Computed values

## a single Re adatom on Ir(111), unreacted with the surface
GGA-PBEsol results
remark: the same calculation in r2SCAN+rVV10 missed its lab check
binding energy relative to the free atom (positive = bound): 6.31 eV

## clean Ru(0001), Hf atom (bonded to 4 N, and to 2 Ru of the surface) of intact adsorbed Hf(NEt2)4, coverage 0.63 per nm²
r2SCAN ΔSCF on r2SCAN+rVV10 geometries results
remark: its lab check passed, but had no case like this; its calibration, in a metal, may not carry over; less sure for a transition metal in a compound
Hf 4f7/2 core-level binding energy (CLBE, Fermi-level reference, aligned to one measured peak): 15.30 eV

## gaseous IrF2(OH), name: difluoro(hydroxo)iridium
G0W0@ωB97X-D3(BJ)//ωB97X-D3(BJ) results
remark: not checked against measurements
electron binding energy of occupied level 19, numbered downward from the highest with degenerate levels taken together: 31.7 eV
electron binding energy of occupied level 20, numbered downward from the highest with degenerate levels taken together: 36.2 eV
electron binding energy of occupied level 21, numbered downward from the highest with degenerate levels taken together: 36.8 eV

## a-InGaZnO$_{4}$ with 6.9 surface OH sites per nm², band of the O-H stretch of hydrogen-bonded OH bonded to Ga and In (one mode per cell) at the reacting site after the step O-SiH2(NEt2)* + H2O → O-SiH2(OH)* + HNEt2 (earlier: SiH2(NEt2)2 binds at O-H and loses NEt2 as HNEt2), 1.2 nm² cell
GGA-PBEsol results
remark: such values missed their lab check in r2SCAN+rVV10; one small patch, and a learned potential made the glass; the product may have lower forms
harmonic vibrational frequency: 2923 1/cm

## Co_2 cluster on monolayer MoTe$_{2}$
r2SCAN+rVV10 results
remark: this method missed its lab check; reactions weren't searched for, so a lower one may exist
energy of the surface-bond-breaking configuration relative to the lowest-energy intact configuration: -1.67 eV

## N vacancy with added H near the Al$_{2}$O$_{3}$/Al$_{0.25}$Ga$_{0.75}$N(0001) interface, 1.5 Å into the Al0.25Ga0.75N from interface 1, the Ga face, (0001), of Al0.25Ga0.75N against Al2O3
r²SCAN results
remark: one site in one model; the passivant doesn't stay bonded at the defect; includes a wider rearrangement of the stack; its depth differs with its charge; the same calculation in HSE06 missed its lab check
ε(+4/+2) − E$_{VBM}$, Al$_{0.25}$Ga$_{0.75}$N: 1.56 eV
ε(+2/0) − E$_{VBM}$, Al$_{0.25}$Ga$_{0.75}$N: 1.96 eV

## Q³ α-cristobalite SiO$_{2}$(101) surface (4.9 SiOH nm⁻²), band of the Si-O stretch of OH bonded to Si (mixed with the bend of OH bonded to Si; motion of the slab's own bonds; 5 modes per cell) at the reacting site before the step O-H* + Hf(NEt2)4 → O-Hf(NEt2)3* + HNEt2, 1.6 nm² cell
rev-vdW-DF2 results
remark: such values missed their lab check in r2SCAN+rVV10
harmonic vibrational frequency (intensity-weighted average): 894 1/cm

## the Si adatom on Si-terminated C11b WSi2(101), ideal cut, lowest-energy termination
PBEsol + transition-state theory with r2SCAN vibrations results
remark: the same calculation in r2SCAN missed its lab check on pure metals' adatoms; this ideal face wouldn't be stable in equilibrium
decimal logarithm of the defect diffusivity in cm²/s for surface migration along [010] at 300 °C: -7.5

## a free-standing (211) film of 5 cation layers cut from antipolar orthorhombic (Pbca) ZrO2, indexed on a 10.1 × 5.3 × 5.1 Å cell, with 4 × (O replaced by NH) on each face per 91 Å² cell
r2SCAN+rVV10 results
remark: not checked against measurements; sensitive to the arrangement of H; the k-mesh can miss a band edge
average bulk-based EA of the two surfaces: 2.21 eV

## Al2O3 on As-terminated GaAs(001), As atom (bonded to 2 Ga at 2.43 to 2.48 Å and 1 Al at 2.65 Å; 0.0 Å from the defect's centre; 0.5 Å into the GaAs from the interface) at an As dangling bond (backed by two Ga) (charge -1; 0.5 Å into the GaAs from the interface) in a stack
r2SCAN ΔSCF on HSE06 geometries results
remark: atoms' shifts narrowly missed their lab check; one small model of the interface
ΔE$_{B}$(As 3d) relative to the same atom in the defect-free system: -1.20 eV

## wurtzite GaN [P63mc], interstitial W, charge +1, spin 1/2, about Cs symmetry, nucleus: Ga with 2 N at 1.87 to 1.89 Å and 1 W at 2.34 Å, 2.34 Å from the atom with the most spin, mean of 2 alike
HSE06 results
remark: the isotropic part lacks core polarization
A$_{iso}$(⁶⁹Ga): 92.3 MHz
anisotropic part (A∥ − a$_{iso}$)/2 of the ⁶⁹Ga hyperfine interaction: 15.0 MHz

## an O vacancy with added N near the interface of amorphous SiO2 on amorphous InGaZnO4 (model 2), 1.3 Å into the amorphous InGaZnO4 from interface 2
HISS results
remark: one site in one model; the defect moves or rebonds away from this site; includes a wider rearrangement of the stack; an unsure charge correction; the same calculation in HSE06 missed its lab check
defect level (+5/+2) above E$_{V}$ of a-InGaZnO$_{4}$: 2.23 eV

## β-Si$_{3}$N$_{4}$(10$\bar{1}$0) with 4.5 NH$_{2}$ and 4.5 NH per nm², after replacing 1.5 NH$_{2}$ per nm² by F, reaction NH2(surface) + 1/2 F2(g) → F(surface) + 1/2 N2(g) + H2(g), 1.32 nm² cell
r2SCAN+rVV10 results
remark: not checked against measurements
cumulative average reaction energy up to this coverage, starting from zero: -2.97 eV

## AlN(0001) surface with three F atoms per four surface Al atoms, surface N atom (bonded to Al, and to C of the adsorbate; 0.2 Å below the adsorbate-free surface's top heavy atom) beside reacted CF2 (split into C (on Al and N) and 2 × F (on Al)), coverage 1.00 per nm²
r2SCAN on r2SCAN+rVV10 geometries results
remark: the slab has an unscreened polarization field; other products may be lower
ground-state Bader charge of N: -1.50 e
Q$_{Bader}$ of N (final state, incl. core-hole charge): -1.23 e

## 4H-SiC [P63mc], interstitial Mg, 4H polytype, charge +2
PBEsol (partly with r2SCAN force constants) + T-matrix results
remark: not checked against measurements; the defect's scattering is probably a little low; a charged defect's resonance can depend on the cell's size; from a small supercell, whose images affect the defect strongly
lowest resonant phonon-scattering frequency, sharp or broad, from the scattering phase shifts: 8.1 THz

## V_N–2H complex near the interface of SiO$_{2}$ on the polar GaN faces, 1.3 Å into the GaN from interface 1, the Ga face, (0001), of GaN against SiO2
HSE06 results
remark: one site in one model
net spin magnetic moment in charge state 0: 1 μ_B
largest local magnetic moment by Hirshfeld analysis, on Ga, charge state 0: 0.33 μ_B

## HfN [Fm$\bar{3}$m, no. 225], freestanding 1.69 nm (111) film, 13 atomic layers, both faces Hf-terminated, 300 K, current along [10-1]
PBEsol on rescaled r2SCAN geometries results
remark: not checked against measurements; functionals differ widely on its moments
ballistic electrical conductance per unit transverse length: 18.0 G₀/nm
conductance per unit cross-section in the ballistic limit: 0.828 ×10¹⁵ S/m²
specific ballistic conductance (G/A) divided by its bulk value: 0.708
fraction of bulk conductivity at the same constant scattering time: 0.330

## an adlayer of atomic O on Si/Ti-terminated Ti5Si3(0001), 1.44 nm² cell
rev-vdW-DF2 results
remark: lies above a mixture of thinner and denser layers in rev-vdW-DF2; the program warned about an electronic state
work function Φ at 8.3 nm⁻²: 5.00 eV
average QTAIM (Bader) charge per adsorbate at 8.3 nm⁻²: -1.40 e
work function Φ at 10.4 nm⁻²: 5.19 eV
average QTAIM (Bader) charge per adsorbate at 10.4 nm⁻²: -1.40 e
work function Φ at 12.5 nm⁻²: 5.37 eV
average QTAIM (Bader) charge per adsorbate at 12.5 nm⁻²: -1.39 e

## ZrAl [Cmcm], interstitial O next to a vacancy of Zr
LAK + defect scattering theory results
remark: not checked against measurements; only metastable, as the same atoms are lower as a pair
isotropic average of the dilute-limit defect resistivity per at.%: 52.4 μΩ cm per at.%

## clean W(110), Cl atom (bonded to 3 W of the surface; one of 2 alike) of reacted SOCl2 (split into S (on W), O (on W) and 2 × Cl (on W)), coverage 0.88 per nm²
r2SCAN ΔSCF on r2SCAN+rVV10 geometries results
remark: not checked against measurements; other products may be lower
BE(Cl 2p3/2) + Φ(adsorbate-free surface) − BE(Cl 2p3/2, Cl bonded to S in SOCl$_{2}$ gas): -1.92 eV
Cl 2p3/2 BE shift, initial-state part (adsorbate-free surface WF added, reference: Cl bonded to S in gas-phase SOCl$_{2}$): 0.88 eV
Cl 2p3/2 BE shift due to final-state effects, referenced to Cl bound to S in SOCl$_{2}$ vapor (WF of the adsorbate-free surface added to the BE): -2.80 eV

## clean (110)-oriented AlAs surface, neutral In atom on Al's site, 1.36 nm² cell
r2SCAN+rVV10 results
average In–host bond length in the topmost atomic layer: 2.58 Å
mean In–host bond distance with In in the 2nd atomic layer: 2.63 Å
bond length averaged over all bonds from a third-atomic-layer In atom to the host lattice: 2.61 Å
average bond length between In and its host neighbors in the fourth atomic layer: 2.60 Å
average bond length between an In atom in the sixth atomic layer and its host neighbors: 2.59 Å

## VO$_{2}$(C$_{3}$H$_{4}$O$_{4}$)(H$_{2}$O)$_{3}$+ + C$_{3}$H$_{4}$O$_{4}$ = VO(C$_{3}$H$_{3}$O$_{4}$)(C$_{3}$H$_{4}$O$_{4}$)(OH)+ + 3 H$_{2}$O (in water), ligand, in any protonation state: malonate
PBE0-D3(BJ)/SMD//B3LYP-D4 with 12 explicit outer waters results
remark: not checked against measurements, and ωB97M-V/SMD's mean absolute error on binding constants is 2.5 log units; a species often fell apart among outer waters
log10 equilibrium constant (25 °C): 2.5

## cubic GaP, H$_{i}$-V$_{P}$ complex, charge 0, C2v symmetry, local vibrational mode: the 2nd highest of 3, a bend or wag of H across its bonds to Ga and Ga
r²SCAN results
remark: the cell may be too small; may depend on the cell's size and k-points
harmonic frequency: 769 1/cm
ω$_{harm}$ (defect H → D): 547 1/cm

## cyclo[CH$_{2}$CH$_{2}$CH$_{2}$CH$_{2}$CH$_{2}$](ads) on Pt(111)
rev-vdW-DF2 results
remark: this method missed its lab check
adsorption energy E$_{ads}$ (negative = bound): -0.64 eV
ΔE$_{form}$ (ref. CH$_{4}$(g) and H$_{2}$(g)): 2.82 eV

## Si-I, Sn$_{Si}$-Se$_{Si}$ complex, charge +1, spin 1/2, about C3v symmetry, nucleus: Sn with 3 Si at 2.52 Å and 1 Se at 2.71 Å, part of the defect, 4.15 Å from the atom with the most spin
DD-PBE0 on HSE06 geometries results
remark: probably depends on the cell's size; the isotropic part lacks core polarization
isotropic component of the tin-119 hyperfine tensor: 3.47 MHz
anisotropic ¹¹⁹Sn hyperfine coupling constant b (A∥ = a + 2b): -48.9 MHz

## amorphous HfO2 with 6.7 F per nm², Al atom (bonded to 3 C, and to O of the surface) of intact adsorbed AlMe3, coverage 0.84 per nm²
r2SCAN ΔSCF on r2SCAN+rVV10 geometries results
remark: not checked against measurements; one small patch, and a learned potential made the glass; the surface is metastable, as it has a lower form
Al 2p3/2 core-level shift vs. Al bonded to 3 C in gas-phase Al(CH3)3: -1.07 eV
initial-state Al 2p3/2 chemical shift relative to Al bonded to 3 C in gaseous trimethylaluminum (AlMe3): 0.38 eV
screening contribution to the Al 2p3/2 binding-energy shift relative to gas-phase TMA (Al bonded to 3 C): -1.45 eV

## HCO adsorbed on Rh(211) precovered with 1.7 hfac per nm², 1.78 nm² cell, hfac: hexafluoroacetylacetonate
rev-vdW-DF2 results
remark: this method missed its lab check on clean surfaces; the layer has a lower arrangement that the search missed; the search may have missed a lower arrangement of the layer
E$_{form}$ (ref. CH$_{4}$(g), H$_{2}$O(g), H$_{2}$(g)): 0.95 eV

## Co [Fm$\bar{3}$m, no. 225], Br$_{i}$ defect, ferromagnetic, most stable site, Br taken from Br2 gas
r2SCAN on rescaled RPBE geometries results
remark: not checked against measurements; the small cell strains the interstitial, raising its energy; this functional tends to overestimate metals' moments
E$_{sol}$ (no ZPE): 7.07 eV
E$_{sol}$ incl. RPBE ZPE: 7.10 eV

## GaF$_{3}$(01$\bar{1}$2) (6-fold coordinated site), reaction Ga(NMe2)2* + F* → Ga vacancy + GaF(NMe2)2(g) at a top Ga atom (originally bonded to 6 F), 2.01 nm² cell
ωB97M-V//r2SCAN+rVV10 results
remark: not checked against measurements; a state may be metastable
energy to desorb the etch product: 4.61 eV

## Mo(110) covered by half a monolayer of O in 3-fold hollow sites with (2×1) periodicity, band of the wag of NH2 bonded to Mo and N (one mode per cell) at the reacting site after the step N2H4 → NHNH2* + H* (N2H4 dissociates at a bond to H), 1.1 nm² cell
r2SCAN+rVV10 results
remark: the product may have lower forms
relative contribution of the named vibration to the band: 70 %

## h-BN, V$_{B}$-Be$_{B}$ complex, at the measured lattice, charge -1, spin 1/2, about C1 symmetry, nucleus: N with 3 B at 1.43 to 1.45 Å, 2.36 Å from the atom with the most spin
HSE06 results
p contribution to the site's PAW-sphere spin magnetisation: 0.032 electrons

## dissociation of adsorbed AlClI into AlI* and Cl* on Al-terminated Ni$_{2}$Al$_{3}$(10$\bar{1}$1)
harmonic transition-state theory on optB88-vdW//rev-vdW-DF2 results
remark: the same calculation in rev-vdW-DF2 missed its lab check on barriers
base-10 logarithm of the forward reaction rate constant in s⁻¹ at 200 °C: 9.1
base-10 logarithm of the forward reaction rate constant in s⁻¹ at 300 °C: 9.6
base-10 logarithm of the forward reaction rate constant in s⁻¹ at 400 °C: 10.0
log10 of the reverse rate coefficient in s⁻¹ per surface site at 300 °C, for unit coverages of the reacting species: 6.7